Crystal	Method	Remark	Reaction enthalpy at 298 K [eV]
the reaction WCl5(g) + 5/2 H2O(g) → W(s) + 5/4 O2(g) + 5 HCl(g)	CCSD(T) with measured sublimation enthalpies	-	6.17
reaction Ir(CH2CHCH2)3(g) → Ir(s) + 2 CH2CCH2(g) + 3/2 C2H2(g) + 2 H2(g)	ωB97M(2) with measured sublimation enthalpies	the same calculation in ωB97M-V missed its lab check	5.88